BaGeO$_3$ (space group P$\bar{1}$); DFT-HSE06; calculated bandgap: 5.19 eV
Bi$_3$La$_2$Te$_3$I$_9$ (space group Cm); HSE06+D3; calculated bandgap: 2.02 eV